DFT results

Crystal; Space group; System; Functional; Remark; Computed E_g [eV]
Cd4S3Te; R3m; (11-20) face, t_film = 10.6 Å; hybrid DFT (HSE06); -; 1.9
KLi2Sb; Pmmn; (010) surface, 14.0 Å film; TASK; doubtful: the result may have an error that comes from the set-up or the analysis; 2.6